DFT results

With Boltzmann equation in PET-MAD, on a structure that the potential relaxed and DFT didn't, with Ca's mass set to 173, we obtain for BaCaF₁₀Mg₃ [P2₁/c] (temperature: 300, mass of: Ca, mass: 173.0) a MLIP-BTE average phonon linewidth normalized by frequency at 300 K with mass substitution on one element of 9.50 %.